(001) rocksalt NaCl surface (space group Fm-3m), 5.6 Å thick layer | GGA-PBEsol | computed energy band gap: 5.10 eV [observed: bulk NaCl (Fm-3m): band gap 8.6 eV (298 K)]
(100) HfTi2SiO8 surface (space group Cmm2), 9.6 Å thick layer | r2SCAN+D3(BJ) | ionization potential (IP): 7.62 eV
In4Ga3AlN8 (space group Cmm2), Pb incorporated on the In sublattice (Pb_{In}) (site 3 of 3), 1 out of 8 | r2SCAN+D3(BJ) (remark: doubtful: it includes the strain energy of another functional's geometry) | substitutional energy: 2.45 eV
K3Ag3Os3I2Cl16 (space group P1), close pair | MACE-MPA-0 (machine-learned potential) | E_int of the pair (< 0 for attraction): 0.056 eV
Co5Ni2Ga (space group Amm2), Pb incorporated on the Ga sublattice (Pb_{Ga}), 1 out of 4 | r2SCAN+rVV10 | DOS near E_F (about ±0.4 eV): 0.807 states/eV per atom | spin polarisation near the Fermi level: -60.66 % | maximum local spin moment: 1.998 μB
ordered GaP0.5Sb0.5 (space group P1), neutral Ga on the Sb site (Ga_{Sb}) (site 1 of 2), supercell size: 32 atoms, reference: pure elements | LDA (remark: doubtful: it includes the strain energy of another functional's geometry) | defect formation enthalpy ΔH_f: 1.22 eV
(110) Ca2BiAs surface (space group P4/mmm), 5.0 Å thick layer | HSEsol (remark: doubtful: it includes the strain energy of another functional's geometry) | γ_surf: 0.48 J m-2
(001) KAsF6 surface (space group C2/m), 8.4 Å thick layer | HSE | ionization potential (IP): 11.66 eV
HfTi4N4 (space group I4/m), Bi substituting for Ti, 1 in 16 | r²SCAN | a-axis length: 6.907 Å | c-axis length: 4.279 Å | average distance from the dopant site to its 5 nearest neighbors: 2.439 Å | ΔV_atom/V_atom: 3.548 %
PbSi2Ge2O9 (space group Ama2) | HSE (remark: doubtful: it includes the strain energy of another functional's geometry) | PbSi4O9–PbGe4O9 mixing energy (P-6c2 endmembers as reference): 23.13 meV per atom
YSc3Al4N8 (space group Cm), neutral N vacancy (site 6 of 8), 48-atom cell, from the pure elements | HSE (remark: doubtful: it includes the strain energy of another functional's geometry) | defect formation enthalpy ΔH_f: 4.40 eV
(10-11) trigonal Li2ZrF6 surface, 6.3 Å thick layer | HSE | ionization potential (IP): 11.50 eV